First-principles data

* Th3Ni2B2C3 (I4/mmm), (001) surface: RPBE RPBE molecular adsorption energy of CO -1.72 eV